DFT results

PBEsol gives a neutral germanium monovacancy (site 2 of 2) in alpha-germanium(IV) nitride (28-atom cell, N-rich) an energy of formation of 8.9 eV.
RPBE predicts that a neutral indium monovacancy in In3AlP4 in P-43m, No. 215 (32-atom cell, from the pure elements) (remark: doubtful: it includes the strain energy of another functional's geometry) has an energy of formation of 3.7 eV.
PBE+D3(BJ) gives a neutral selenium antisite on the sulfur site (site 3 of 4) in HfSSe in Pm, No. 6 (24-atom cell, from the pure elements) (remark: doubtful) an energy of formation of 0.6 eV.
LDA predicts that a neutral silicon monovacancy in Ge2SiN4 in Cc, No. 9 (28-atom cell, from the pure elements) (remark: doubtful: it includes the strain energy of another functional's geometry) has an energy of formation of 10.6 eV.
rSCAN predicts that a neutral thallium antisite on the tellurium site in TlCu2Te2 in I4/mmm, No. 139 (25-atom cell, from the pure elements) (remark: doubtful: it includes the strain energy of another functional's geometry) has an energy of formation of 1.1 eV.
PET-OMat-S (machine-learned potential) gives a neutral arsenic monovacancy (next to 1 Ga and 3 In) in GaInAsSb in P3m1, No. 156 (32-atom cell, from the pure elements) an energy of formation of 2.1 eV.
PBE predicts that a neutral tin monovacancy in a sheet of Sn2TaS5Se (36-atom cell, from the pure elements) (remark: doubtful: it includes the strain energy of another functional's geometry) has an energy of formation of 2.5 eV.
LDA gives a neutral cadmium monovacancy (site 4 of 4) in Hg2Cd4S3Se3 in P1, No. 1 (24-atom cell, from the pure elements) an energy of formation of 3.2 eV.
r²SCAN+D3(BJ) gives neutral hydrogen in an interstitial position in ZnMg2O3 in P-3m1, No. 164 (48-atom cell, from the pure elements) (remark: doubtful: it includes the strain energy of another functional's geometry) an energy of formation of 3.4 eV.
r²SCAN gives neutral copper in an interstitial position in Al2In3P5 in Imm2, No. 44 (30-atom cell, from the pure elements) (remark: doubtful: it includes the strain energy of another functional's geometry) an energy of formation of 2.2 eV.
LDA gives a neutral Cd vacancy in CdH2O2 in P-3m1 (30-atom cell, from the pure elements) (remark: doubtful: it includes the strain energy of another functional's geometry) an energy of formation of 5.6 eV.
PBE gives a neutral manganese monovacancy in manganese monosulfide (MnS) in I-4m2, No. 119 (under +2% of biaxial strain in the (001) plane, 32-atom cell, Mn-rich) an energy of formation of 2.4 eV.
PBEsol predicts that a neutral oxygen monovacancy in Ca4PSbO in I4mm, No. 107 (35-atom cell, from the pure elements) has an energy of formation of 6.6 eV.
WC gives the neutral germanium self-interstitial in Zn2SrBaGe2 in P-6m2, No. 187 (24-atom cell, from the pure elements) (remark: doubtful: it includes the strain energy of another functional's geometry) an energy of formation of 0.9 eV.
SevenNet-0 (machine-learned potential) gives a neutral niobium antisite on the hafnium site in Nb2HfCN2 in P-3m1, No. 164 (24-atom cell, from the pure elements) an energy of formation of 2.1 eV.
PET-MAD-S 1.6+D3(BJ) (machine-learned potential) gives a neutral selenium monovacancy (site 6 of 6) in InSb3Se6 in Cm, No. 8 (30-atom cell, from the pure elements) an energy of formation of 2.0 eV.
r²SCAN gives the neutral calcium self-interstitial in Mg4Ca2AsN3 in Cm, No. 8 (50-atom cell, from the pure elements) (remark: doubtful: it includes the strain energy of another functional's geometry) an energy of formation of 2.2 eV.
MACE-MPA-0 (machine-learned potential) predicts that neutral oxygen in an interstitial position in GeSi4C in P3m1, No. 156 (24-atom cell, from the pure elements) has an energy of formation of -2.3 eV.
rVV10 gives a neutral tin antisite on the selenium site (next to 3 Sn) in ZrSnS2Se2 in P3m1, No. 156 (24-atom cell, from the pure elements) an energy of formation of 1.2 eV.
PBEsol gives the neutral zinc self-interstitial in ZnCdMg2O4 in P3m1, No. 156 (32-atom cell, from the pure elements) an energy of formation of 2.0 eV.
PBEsol predicts that a neutral nitrogen monovacancy (site 3 of 3) in GaSc5N6 in P-3m1, No. 164 (48-atom cell, from the pure elements) (remark: doubtful) has an energy of formation of 2.1 eV.
r²SCAN predicts that a neutral tantalum monovacancy (site 1 of 2) in Mo2Ta2AsP3 in Cm, No. 8 (24-atom cell, from the pure elements) has an energy of formation of 2.7 eV.
PBE gives a neutral O vacancy in WO3 in Pm-3m (32-atom cell, O-rich) an energy of formation of 3.3 eV.
PET-MAD-S 1.6 (machine-learned potential) gives a neutral tin monovacancy (2-fold site) in Sn3C2Ge in I-4m2, No. 119 (30-atom cell, from the pure elements) an energy of formation of 1.2 eV.